DFT results

According to PBEsol, Rh2Ag2Cu10TaAl (No. 42) has a mean interatomic distance between tantalum and its 12 nearest neighbouring atoms of 2.641 Å.
At the SCAN level, a 2D form of Ti2MoS6 shows an enthalpy of formation of -1.14 eV atom⁻¹.
At the PBEsol level, Ba3Sr2Ca (No. 65) shows a B0 of 11 GPa.
At the r2SCAN level, Sc2Se3(010) (No. 11) (13.3 Å thick film) shows an ionisation energy of 5.93 eV.
According to r2SCAN, Sb_{Sn} in ordered Sn0.125Ge0.25Si0.625 (No. 111) (substituted fraction x = 1/4) has a lattice constant a of 5.638 Å, a lattice parameter c of 5.611 Å, a mean distance between the dopant and its 4 nearest neighbours of 2.575 Å and a relative change in mean atomic volume of -0.284 %.
According to r2SCAN, Bi substituting for Ca in antiperovskite Ca3SnO (Pm-3m) (1 in 21) (remark: doubtful: two programs disagree under PBEsol) has a mean distance between the dopant and its 2 nearest neighbours of 3.022 Å.
According to WC, the (11-20) surface of La2Au6Al (P-3m1) (6.3 Å film) has a workfunction of 4.20 eV.
At the PET-OMat-S (machine-learned potential) level, Ba2Pd6CuP (No. 166) shows a V/N of 21.2 A^3/atom.